melt-quenched amorphous InGaZnO4 (quench rate 270 K/ps), In atom (neighbours O at 2.12, 2.17, 2.38, 2.42 and 2.47 Å; nearest metal Ga at 3.01 Å; 2.26 Å from the defect) with the most spin in its sphere at an O vacancy holding one H (charge 0; as H on metal; the missing O was bonded to 2 In, 1 Ga and 1 Zn; nearest metals In at 2.1 Å, Zn at 2.2 Å, In at 2.3 Å, Ga at 3.2 Å and Ga at 3.4 Å) by HSE06 on r2SCAN geometries (remark: not checked against measurements; a learned potential made the glass; it may ionize in a larger cell; this method's Ga and In couplings were 30 to 70% too small in two measured radicals; the isotropic part lacks core polarization; this form is never the stable one in HSE06) → ¹¹⁵In hyperfine tensor average (Axx + Ayy + Azz)/3 7361 MHz, ¹¹⁵In HFCC (smallest-magnitude principal component) 7290 MHz, second-strongest principal hyperfine coupling to the indium-115 nucleus 7296 MHz, largest-magnitude principal value of the ¹¹⁵In hyperfine tensor 7497 MHz
tetragonal tin(II) oxide (SnO) [P4/nmm, #129], litharge structure, in tension along [001], other stresses relaxed by r2SCAN+rVV10 → shortest Sn–O bond length at peak stress among bonds present in the unstrained crystal 2.22 angstrom, maximum Sn–O bond length at peak stress (bonds as defined in the unstrained crystal) 2.22 angstrom, d_min(O–O) at peak stress (neighbor pairs of the unstrained lattice) 2.67 angstrom, length of the longest original O–O bond at the stress maximum 2.67 angstrom
ZrO2 in space group Pca2₁ (No. 29), (101) growth plane, -1% biaxial strain by HSE06 on r2SCAN+rVV10 geometries (remark: not checked against measurements) → calculated bandgap 5.5 eV
reaction Cu(dmap)2* → Cu(CH3N(CH3)CH2C(CH3)O)(dmap)* + H* on Al-terminated θ-CuAl2(001) precovered with 2.7 CH3CH(CH2)CH3 per nm², 1.83 nm² cell, dmap: 1-dimethylamino-2-propoxide by optB88-vdW//rev-vdW-DF2 (remark: the same calculation in rev-vdW-DF2 missed its lab check on clean surfaces' barriers; the surface itself rearranges; the layer rearranges into a higher form than its reference, and a lower one may exist; the search may have missed a lower arrangement of the layer) → activation energy from the adsorbed reactant 1.32 eV
tetragonal moly disilicide (MoSi2) [I4/mmm, #139], In_Si defect, chemical-potential range limited by precipitation of the pure elements or by vacancies forming spontaneously, without other compounds as competing phases by r2SCAN (remark: not checked against measurements; may not be converged with the cell's size) → In impurity formation energy in the Mo-rich limit, referenced to bulk In 1.52 eV, In impurity formation energy in the Si-rich limit, referenced to bulk In 2.22 eV
otherwise clean Si(001)-2×1 with rebonded SB steps, reaction PH2* → PH* + H* (decomposition of an adsorbed fragment; the group's H moves to a surface Si atom that is three or more bonds from its site, and its P atom bonds to a surface Si atom that is bonded to its site) at two neighbouring rebonded atoms at a step's foot (Si-PH2 and Si-H), 4.73 nm² cell by HSE06-D3(BJ)//r2SCAN+rVV10 (remark: r2SCAN+rVV10 missed its lab check on barriers; a bare dimer is flat rather than buckled in some state; a spin crossing wasn't calculated; the steps were kept buckled, though a level form with spins is lower in some methods) → Ea 1.33 eV, backward reaction barrier 1.98 eV
clean (10-10) surface of AlN, neutral B atom on Al's site, 1.23 nm² simulation cell by HSE06-D3(BJ)//r2SCAN+rVV10 (remark: r2SCAN+rVV10 missed its lab check) → segregation energy from the sixth atomic layer to the top atomic layer, negative if favourable -2.30 eV, segregation energy from the 6th to the 2nd atomic layer, negative if favorable -0.54 eV, subsurface segregation energy from layer 6 to layer 3, negative if favored -0.12 eV, energy of the atom in the fourth layer relative to the sixth layer -0.12 eV
surface step Rh(hfac)* + H* → Rh* + Hhfac* on Rh(100), Hhfac: hexafluoroacetylacetone (enol), hfac: hexafluoroacetylacetonate by r2SCAN+rVV10//rev-vdW-DF2 (remark: the same calculation in rev-vdW-DF2 missed its lab check; a bond is so stretched that an adsorbate may be little more than its pieces) → transition-state energy relative to the separately adsorbed reactants 1.31 eV
amorphous indium zinc oxide with an atomic In:Zn ratio of 1:5, O atom (bonded to 4 Zn; 2.71 Å from the defect) at interstitial H (charge +1; as a hydroxyl; nearest metals Zn at 2.2 Å, Zn at 2.3 Å, Zn at 2.5 Å, Zn at 2.8 Å and Zn at 2.9 Å) by HSE06 on r2SCAN geometries (remark: such values missed their lab check; a learned potential made the glass) → nuclear quadrupole coupling constant C_Q of ¹⁷O -1.89 MHz
Mg-doped polar orthorhombic HfO2 (Pca2₁) with Mg on 6.25% of cation sites and charge-compensating vacancies on 3.12% of O sites, (111) layer, -2% biaxial strain, one quasi-random Hf30Mg2O62 structure, lowest polarization-inversion path found with no constraint on the path, 32 formula units by HSE06 on r2SCAN+rVV10 geometries (remark: not checked against measurements) → polarization reversal barrier 10.4 meV per formula unit
α-cristobalite SiO2(101) surface with 4.9 single silanols/nm², etch step (*CH2)SiF(CH3)2 + HF(g) + H2O(g) → *CH3 + H2O(g) + SiF2(CH3)2(g) (HF breaking the last Si-C back bond, with H2O as the proton's relay), lateral cell size: 1.63 nm² by HSE06-D3(BJ)//r2SCAN+rVV10 → calculated Eg of the thin slab before reaction, surface states included 7.31 eV, vacuum-aligned HOMO level of the starting slab -8.32 eV, position of the slab's lowest empty level prior to reaction, with the vacuum level set to zero -1.01 eV, calculated electronic gap of the thin slab model at the TS geometry, counting surface states 6.56 eV, calculated band gap Eg of the thin slab after reaction (surface states included, any gas-phase product removed) 7.49 eV, E_HOMO of the reacted slab (E_vac = 0, any gas product removed) -8.80 eV
o-hafnium(IV) oxide [Pca21, #29], F_O–F_O pair, charge +1, spin 1/2, on the O site with 3 Hf at a mean 2.10 Å and the O site with 3 Hf at a mean 2.10 Å, about C1 symmetry, nucleus: O with 4 Hf at 2.12 to 2.22 Å, 2.12 Å from the atom with the most spin by HSE06 (remark: this charge is never the stable one; the electron may be partly the host's own) → ¹⁷O A-tensor eigenvalue of smallest magnitude -2.11 MHz, ¹⁷O principal hyperfine coupling constant (middle by magnitude) -2.86 MHz, ¹⁷O HFC principal value Aii (greatest in magnitude) -25.8 MHz, core contribution to the ¹⁷O Fermi contact term 5.05 MHz
In(C6H4O2)3³⁻ ion in water solution, octahedral, singlet, ligand bound by 6 phenolic O; ligand, in any protonation state: catecholate by B3LYP-D4/C-PCM with 12 explicit outer waters → mean bond length from In to the ligand's phenolic O 2.183 angstrom, number of solute–H···OH₂ hydrogen bonds to the outer waters 0.00, no. of H-bonds accepted from outer H₂O 9
gaseous PtCl2(tmeda)⁻, doublet, in loosely held pieces, anion of: dichloro(tetramethylethylenediamine)platinum by ωB97X-D3(BJ) → shortest platinum–chlorine distance 2.255 angstrom, shortest platinum–nitrogen distance 4.538 angstrom
Cu [Fm-3m], ordered alloy with Zn on 1 of 16 Cu sites, neutral Cu15Zn cell of symmetry Im-3m, in tension along [110], other stresses relaxed by r2SCAN → transverse strain ε⊥ orthogonal to [001] and the load under an applied tensile strain of 1% 0.2 %, transverse strain ε⊥ orthogonal to [001] and the load under an applied tensile strain of 2.5% 0.4 %, transverse strain ε⊥ orthogonal to [001] and the load under an applied tensile strain of 5% 0.9 %, transverse strain ε⊥ orthogonal to [001] and the load under an applied tensile strain of 6.2% 1.3 %, transverse strain ε⊥ orthogonal to [001] and the load under an applied tensile strain of 7.5% 1.7 %, transverse strain ε⊥ orthogonal to [001] and the load under an applied tensile strain of 8.1% 1.9 %
cubic iridium (Ir) [Fm-3m, #225], isolated 3.11 nm thick (111) slab, 14-atomic-layer slab, ordered F adsorption on the top side at 7.8 × 10¹⁴ atoms/cm², conduction along [10-1] at 300 K, site-projected within atomic spheres by r2SCAN → G_layer/G_total (ballistic, layer 6 from the top) 7.1 %, G_layer/G_total (ballistic, layer 7 from the top) 6.8 %, G_layer/G_total (ballistic, layer 8 from the top) 6.9 %, G_layer/G_total (ballistic, layer 9 from the top) 7.1 %, G_layer/G_total (ballistic, layer 10 from the top) 6.9 %, G_layer/G_total (ballistic, layer 11 from the top) 6.7 %
beryllium-substituted bulk AlN in the graphite-like hexagonal phase (sheets held planar, 18.8% of cations substituted, compensated by removing 6.25% of the nitrogen), zero pressure, one Al39Be9N45 SQS by r2SCAN+rVV10 → average AIM (Bader) charge of Al 2.52 e, average AIM (Bader) charge of Be 1.73 e, average AIM (Bader) charge of N -2.53 e
amorphous indium gallium zinc oxide with an atomic ratio of In:Ga:Zn = 2:3:1, Ga atom (bonded to 5 O at 1.81 to 2.06 Å), sample 6, generated by quenching, no defect introduced by LAK on r2SCAN geometries (remark: such values missed their lab check; a learned potential made the glass) → gallium-71 quadrupolar coupling C_Q -37.1 MHz
hexagonal titanium diboride (TiB2) [P6/mmm, #191], Pt_B defect, chemical-potential range limited by precipitation of the pure elements or by vacancies forming spontaneously, without other compounds as competing phases by optB86b-vdW on r2SCAN geometries (remark: not checked against measurements; may not be converged with the cell's size) → Pt impurity formation energy in the Ti-rich limit, referenced to bulk Pt 3.93 eV, Pt impurity formation energy in the B-rich limit, referenced to bulk Pt 5.58 eV
diffusion of the pair of substitutional Ta and a vacancy on Si sites in bulk C11b WSi2 by r2SCAN (remark: not checked against measurements) → barrier to migration 1.42 eV
bond scission step Ni(CH2CHCH2)2* → Ni(CH2CHCH2)(CH2CHCH)* + H* on the Ni/Si-terminated (111) facet of NiSi at an initial coverage of 5.2 I* per nm², periodic surface cell of 1.16 square nanometres by optB88-vdW//rev-vdW-DF2 (remark: the same calculation in rev-vdW-DF2 missed its lab check on clean surfaces' barriers; the layer rearranges into a higher form than its reference, and a lower one may exist) → activation energy from the adsorbed reactant 1.07 eV, transition-state level on the energy profile, with the gas-phase reactant as zero 0.22 eV, ΔEa,app (covered − clean), with gas-phase reference states 2.26 eV
additional palladium atom in the amorphous Si3N4 matrix, EF = E_CBM − Eg/2 by r2SCAN (remark: not checked against measurements; a learned potential made the glass; the guest binds to a flaw of the glass in some cells) → minimum-energy charge state q 0.00 e
germanium (Ge), Va_Ge–Bi_Ge pair, at the measured lattice, charge 0, spin 1/2, about Cs symmetry, nucleus: Ge with 4 Ge at 2.45 to 2.48 Å, 2.48 Å from the atom with the most spin, mean of 2 alike by PBEsol on HSE06 geometries (remark: probably depends on the cell's size; sensitive to the k-mesh) → Voronoi spin population of the atom 0.037 electrons
interstitial H near the interface of amorphous HfO2 on monolayer WS2, 4.3 Å into the amorphous HfO2 from interface 1, bonded to 1 Hf + 1 O at charge +1, bonded to 2 Hf at charge -1 by HISS (remark: one site in one model; a metastable level in HSE06; its depth differs with its charge; the same calculation in HSE06 missed its lab check) → defect level (0/-1) above the valence band edge of monolayer WS2 0.38 eV
uncoated AlN(10-10) substrate, ordered monolayer of the thiol C11H24S (R-SH → RS* + H*, R = undecyl, H* on a surface anion), coverage 4.32 molecules nm⁻², 2 per surface cell by rev-vdW-DF2 (remark: this kind of calculation missed its lab check; such changes were mostly too negative) → Φ_coated − Φ_uncoated (step in E_vac at zero band bending) -0.47 eV
clean (010) surface of β-Ga2O3, F atom (in F3Si; bonded to Si; one of 2 alike) of reacted SiF4 (split into F3Si (on Ga and O) and F (on Ga)), surface coverage 0.73 nm⁻² by r2SCAN ΔSCF on r2SCAN+rVV10 geometries (remark: its lab check passed, but had no case like this; the surface is metastable, as it has a lower form; other products may be lower) → BE(F 1s) relative to E_vac of the surface prior to adsorption (single-line experimental calibration) 693.37 eV
W self-diffusion along the Σ9 (221)[1-10] symmetric tilt grain boundary in bcc W by RPBE (remark: the same calculation in r2SCAN missed its lab check) → W vacancy migration energy along [1-10] 0.73 eV, W vacancy migration energy along [11-4] 1.75 eV
formation of [Sc(C6H5O7)(H2O)4] and 3 H2O from aqueous [Sc(H2O)7]³⁺ and C6H5O7³⁻, ligand, in any protonation state: citrate by r2SCAN-D4/SMD//B3LYP-D4 with no outer waters (remark: the same calculation in ωB97M-V/SMD missed its lab check; the method's mean absolute error on like measurements is 10.1 log units) → log10 of the complex formation constant at 25 °C 33.2
gaseous SeCl(NEt2), name: chloro(diethylamido)selenium by binary-encounter-Bethe (BEB) theory on Hartree-Fock orbitals with an ωB97M-V threshold (remark: not checked against measurements) → electron-impact ionization rate constant (Maxwellian EEDF, Te = 2 eV) 5.8e-16 m³/s, electron-impact ionization rate constant (Maxwellian EEDF, Te = 3 eV) 4.2e-15 m³/s, electron-impact ionization rate constant (Maxwellian EEDF, Te = 5 eV) 2.6e-14 m³/s, electron-impact ionization rate constant (Maxwellian EEDF, Te = 10 eV) 1.4e-13 m³/s
orthorhombic silicon carbodiimide nitride (Si2CN4) [Aea2, #41], Pb_Si defect by r2SCAN with HSE06 band edges (remark: spin-orbit coupling matters here, and is left out; a charge may not be stable; the host's gap may be too narrow) → acceptor ionization energy (0/1-) 2.42 eV, transition level ε(0/1-) measured down from the CBM 3.35 eV, transition level ε(1-/2-) measured from the VBM 2.53 eV, transition level ε(1-/2-) measured down from the CBM 3.25 eV
Al8SbAs7 [F-43m], Se on Sb's site, an ordered alloy, with the pure elements as reservoirs by rev-vdW-DF2 with HSE06 band edges (remark: not checked against measurements) → defect formation enthalpy with the Fermi energy at midgap -1.51 eV, most stable charge state with the Fermi level at midgap 1 e
Te-doped InAlP2 (P4̅m2), 6.25% Te_P, 1.4×10²¹ cm⁻³, ordered alloy supercell, periodic charge-neutral doping, pristine r2SCAN lattice constants by r2SCAN (remark: not checked against measurements) → Δ(EF − E_CBM) on switching on spin-orbit coupling for the pristine host in the rigid-band approximation (RBA) at the same n-type carrier density 0.023 eV